SnAl4O7 (Pmn21), tin-site bismuth (Bi_Sn), 1/4 substitution / SOGGA (remark: doubtful: differences from other cells or methods may come from unequal k-meshes, smearings or other settings) / largest local spin magnetic moment μ_spin 0.404 Bohr magnetons
YTiNO2 (I212121), C substituting for N, 1 in 8 / DFT (r2SCAN) / calculated largest gap near E_F 0.594 eV / calculated HOMO-LUMO gap 0.594 eV
NiAsO4 (I41md), (110) surface, 13.2 Å film / HISS / ionization potential 9.33 eV
indium orthotantalate (InTaO4) (Cmmm) / DFT (PBEsol) / enthalpy of formation -2.37 eV per atom
TiNbSb (P4/nmm) / hybrid DFT (HSE06) (remark: doubtful: it includes the strain energy of another functional's geometry) / enthalpy of formation -0.41 eV per atom
Pb7S5Se2 (I4/mmm), neutral sulfur monovacancy (V_S) (site 3 of 3), calculated in a cell of 28 atoms / DFT (r2SCAN) / calculated HOMO-LUMO gap 0.000 eV
BaCu2Se2 (11-20) (P-3m1), 8.3 Å thick layer / MS-B86bl / electron affinity χ 2.07 eV
Ni3Sn (10-10) (P63/mmc), 4.5 Å thick layer / r2SCAN+rVV10 / E_vac − E_F 4.68 eV
MgPd2Au5 (Pbam), palladium-site nickel (Ni_Pd), 1/8 substitution / DFT (PBEsol) / electronic density of states near the Fermi level (within about 0.4 eV) 0.331 states/eV per atom
Zn3S2Se (Pm) / DFT (r2SCAN) / calculated largest gap near E_F 2.251 eV / calculated HOMO-LUMO gap 2.251 eV
InGa4Al2As7 (R3m), neutral arsenic monovacancy (V_As) (site 3 of 7), calculated in a cell of 42 atoms / PBE0 (remark: doubtful) / cell spin magnetic moment 0.500 Bohr magnetons / largest local spin magnetic moment μ_spin 0.056 Bohr magnetons
PdCrO4 (110) (I41md), 6.7 Å thick layer / MGGAC / net spin moment 0.11 μ_B/atom